Simulation summary

ωB97M-V/SMD//B3LYP-D4 with 12 explicit outer waters run on one-electron reduction of aqueous [TiCl(OH)(H2O)4]²⁺ to [TiCl(OH)(H2O)4]⁺ (remark: the method's mean absolute error on like measurements is 0.19 V) finished: standard reduction potential vs SHE = 0.39 V
PBE0-D3(BJ)/SMD//B3LYP-D4 run on the aqueous oxidation of the Si-C bond of Si(OH)2F-CH3 (a cluster model of a low-k organosilicate) by H2O2, 3 further explicit waters, etchant at 1 mol/L, an alternative to the lowest path found, multistep oxidation (remark: this method missed its lab check) finished: Gibbs energy barrier at 25 °C (largest rise from the reactants or any minimum reached first) = 145.5 kJ/mol
r²SCAN molecular dynamics run on surface of amorphous HfO2, initially bare, where 0.8 O per nm² are each replaced by 2 F, recoil ejection of F from the surface, fluorine at a depth of 0.57 Å from the slab's highest atom, attached through 2 F–Hf bonds, recoiling perpendicularly outward, 0 K, 1.19 nm² cell (remark: not checked against measurements; a learned potential made the glass) finished: outward kinetic energy left to the F once it has escaped (estimated after a recoil of 10.75 eV) = 1.92 eV
r²SCAN+rVV10 run on (101)-oriented alpha-cristobalite SiO2 with 4.9 Q3 Si-OH surface sites per nm², band of the bend of CH bonded to two C and Ru (mixed with the C-C stretch of CH bonded to two C and Ru; the 3rd highest in wavenumber of 5 such; 2 modes per cell) at the reacting site before the step O-Ru(C5H5)* + H2O → O-Ru(OH)* + CpH (earlier: RuCp2 binds at O-H and loses Cp as CpH), 1.6 nm² surface cell (remark: not checked against measurements) finished: infrared intensity (per cell, field normal to the surface) = 2.8 km/mol
r2SCAN meta-GGA run on W replacing Ru at the coincidence heterointerface of RuAl(110) and the N-terminated (111) face of TiN, one solute atom per 1.64 nm², with TiN strained 1.7% and -1.2% to fit a 13:21 surface-cell match at 11.3° rotation (remark: this method missed its lab check; an idealized interface, with no sites tried inside the TiN; the host has moments that may be an artifact) finished: Rice-Wang change in the work of separation per solute atom (negative if embrittling) (solute on the RuAl fracture surface) = 0.21 eV, change in the work of separation per area (solute on the RuAl fracture surface) = 0.02 J/m²
B3LYP-D4/C-PCM run on intermediate in the aqueous cleavage of the Si-O bond of Si(OH)3-OC(O)CH3 (a cluster model of deposited SiO2) by acid hydrolysis with H3O⁺, 3 further explicit waters, etchant at 1 mol/L, associative path; at this point: adduct finished: Si-O distance (bond to the leaving group) = 1.948 Å
RPBE//r²SCAN+rVV10 run on 2×2 In adatom structure of clean InN(0001), reaction SiH2Cl2(g) → SiH2Cl* + Cl* (dissociative adsorption; SiH2Cl goes to the In adatom and Cl to the In rest atom) at an adatom and the nearest rest atom (bare In and bare In), 1.30 nm² supercell (remark: not checked against measurements; its electronic state is in doubt) finished: adsorption energy before reaction (negative if bound) = 0.25 eV
r2SCAN meta-GGA run on amorphous Ga-Zn oxide (Ga:Zn = 1:1), Zn atom (bonded to 5 O at 1.97 to 2.48 Å), defect-free, quenched sample 7 (remark: such values missed their lab check; a learned potential made the glass; the sign means little, as η is near 1) finished: quadrupole coupling C_Q of ⁶⁷Zn = 14.7 MHz, field-gradient asymmetry η = 0.95
PBEsol + Landauer transport run on Ti replacing Sc at the Σ = 3 (112)[1-10] symmetrical tilt grain boundary in Cu3Au-type Al3Sc, solute concentration per unit boundary area: 0.61 nm⁻² (remark: the same calculation in r2SCAN missed its lab check on pure metals' clean boundaries; may not be converged) finished: specific resistance added to the clean boundary's = 0.020 fΩ m², specific resistance = 1.76 fΩ m², mean electron reflection probability = 49.8 %, Landauer conductance per area = 0.2832 ×10¹⁵ S/m²
RPBE on r²SCAN geometries run on excess In atom in non-crystalline Ti47N33O20, relaxed from the largest voids, site-averaged (remark: not checked against measurements; a learned potential made the glass; the glass settled further at some sites) finished: solution energy (against bulk In) = 1.88 eV
DD-PBE0 on HSE06 geometries run on wurtzite AlN, (Si_Al + Zr_Al) complex, charge 0, spin 1, about C1 symmetry, nucleus: N with 1 Si at 1.71 Å, 2 Al at 1.86 to 1.92 Å and 1 Zr at 2.18 Å, 2.18 Å from the atom with the most spin finished: isotropic ¹⁴N hyperfine coupling a = 1.88 MHz, axial ¹⁴N hyperfine coupling b (A∥ = a + 2b) = 1.02 MHz, net spin on the atom (in its Voronoi cell) = 0.094 electrons
RPBE//r²SCAN+rVV10 run on initially clean Ge(100)-p(2×2) with buckled dimers after adsorption of 3.1 I atoms per nm², reaction I(g) → I(surface), 1.28 nm² supercell (remark: r2SCAN+rVV10 missed its lab check on metals) finished: mean reaction energy (from zero up to this coverage) = -2.16 eV